DFT results

Formula & System & Functional & Remark & Result \\
\hline
bare Ru(0001) surface & reaction RuCp2 → C10H9Ru* + H* (by C-H scission; RuCp2 = bis(cyclopentadienyl)ruthenium) at a full inhibitor layer of butanal (bound by butanal → C4H7O* + ½ H2; 3.8 per nm²), less one molecule per cell,, 1.57 nm² supercell, gas pressure 10 Pa & transition-state theory on optB88-vdW//r²SCAN+rVV10 & not checked against measurements; assumes that the H is carried off; the inhibitors move aside, over an unknown barrier; with estimated vibrations & log10 of the site-normalized net reaction rate in s⁻¹ at 150 °C, with competing channels neglected 4.2; log10 of the site-normalized net reaction rate in s⁻¹ at 250 °C, with competing channels neglected 4.2; log10 of the site-normalized net reaction rate in s⁻¹ at 350 °C, with competing channels neglected 4.0 \\
clean TiN(100) & reaction BuSH → SBu* + H* (by S-H scission, on the surface's metal atoms; BuSH = butanethiol), 1.16 nm² supercell, gas pressure 10 Pa & transition-state theory on rev-vdW-DF2//r²SCAN+rVV10 & this method missed its lab check on sticking probabilities; a structure isn't fully relaxed; assumes that the H is carried off & log10 of the site-normalized net reaction rate in s⁻¹ at 150 °C, with competing channels neglected 3.0; log10 of the site-normalized net reaction rate in s⁻¹ at 250 °C, with competing channels neglected 2.4; log10 of the site-normalized net reaction rate in s⁻¹ at 350 °C, with competing channels neglected 2.0; log10 of the site-normalized net reaction rate in s⁻¹ at 450 °C, with competing channels neglected 1.8 \\
bare W(110) surface & reaction [C6H13S]* + Mo(CO)6 → [C6H13S]Mo(CO)5* + CO at a full inhibitor layer of hexanethiol (bound by HexSH → C6H13S* + ½ H2; 6.1 per nm²), 1.48 nm² supercell, gas pressure 10 Pa & transition-state theory on optB88-vdW//r²SCAN+rVV10 & not checked against measurements; a higher saddle may lie on the way; from a constrained structure, not a true saddle; other bonds change too; the separated products may be too high; the top may be a constrained point on the way into the layer; with estimated vibrations & log10 of the site-normalized net reaction rate in s⁻¹ at 150 °C, with competing channels neglected -37.7; log10 of the site-normalized net reaction rate in s⁻¹ at 250 °C, with competing channels neglected -31.0; log10 of the site-normalized net reaction rate in s⁻¹ at 350 °C, with competing channels neglected -26.4 \\
a-SiO$_2$ with an OH site density of 4.1 sites/nm² & reaction [C4H9O3P]H* + Ru(EtCp)(dmpd) → [C4H9O3P]Ru(EtCp)* + Hdmpd (Ru(EtCp)(dmpd) = (2,4-dimethylpentadienyl)(ethylcyclopentadienyl)ruthenium) at a full inhibitor layer of butylphosphonic acid (bound by BuPO3H2 + OH* → PC4H10O3* + H2O; 3.4 per nm²), 1.45 nm² supercell, gas pressure 10 Pa & transition-state theory on optB88-vdW//r²SCAN+rVV10 & not checked against measurements; a higher saddle may lie on the way; an unconfirmed saddle; one patch of a glass that a learned potential made; the product can fall back, so it assumes a further step that takes 1 s; the separated products may be too high; the slab has a lower form; with estimated vibrations & log10 of the site-normalized net reaction rate in s⁻¹ at 150 °C, with competing channels neglected -7.1; log10 of the site-normalized net reaction rate in s⁻¹ at 250 °C, with competing channels neglected -6.7; log10 of the site-normalized net reaction rate in s⁻¹ at 350 °C, with competing channels neglected -7.2 \\